crystal, space group, case, functional, remark, surface energy per unit area [J/m²]
C16 Zr₂Ni(101), No. 140, no spin, r2SCAN+rVV10, -, 2.10
Ti₅CN₄(101̄7), No. 166, -, r2SCAN+rVV10, -, 2.26
PbTi(BO3)2, R-3, (0001) surface, r²SCAN, may be polar, 1.55
Sm₅Ir₃(111), No. 130, -, r²SCAN, -, 1.14
Co₃Ru₄(112̄6), No. 166, -, r²SCAN, perhaps lowered by a distortion, 2.49
Zr₄Pt₂C(210), No. 227, -, r²SCAN, -, 2.24
tetragonal perovskite TiSnO₃(110), -, -, r2SCAN+U+rVV10, -, 1.12
CdSb₄Te₇(101̄2), No. 164, -, r2SCAN+rVV10, -, 0.41
ThSiO4, P21/c, (110) surface, r²SCAN, -, 0.79
MgHgS₂(001), No. 115, -, r²SCAN, may be polar, 1.57
ScCu₄Al(100), No. 65, -, r²SCAN, -, 1.62
perovskite BiInO₃(110), No. 33, -, r2SCAN+rVV10, -, 1.08
SrNi₂Cd(001), No. 51, -, r²SCAN, -, 0.50
PrNb2Ir2, I4/mmm, (105) surface, PBEsol, -, 1.95
Ruddlesden–Popper Sr₃Ti₂O₇(001), No. 139, -, r2SCAN+rVV10, -, 0.89
Ni₇MnTa₁₆O₄₈(021), No. 12, -, r2SCAN+U, -, 1.69
Ag5Au3S4, P1, (10-1) surface, r²SCAN, perhaps lowered by a distortion, 0.28
Y₄InN₃(0001), No. 194, -, r²SCAN, -, 1.53
MoNiB2, Pnma, "(210) surface, no spin", r²SCAN, -, 2.52
K2Cu2HfSe4, C2/m, (001) surface, r²SCAN, -, 0.33
Hf₇MoO₁₆(010), No. 1, -, r²SCAN, may be polar, 1.47
Mn₂Ga₅(100), No. 127, -, r²SCAN, -, 1.03
PrRhIn(202̄1), No. 189, -, r²SCAN, -, 1.11
TiTaCu(110), No. 129, -, r²SCAN, -, 2.17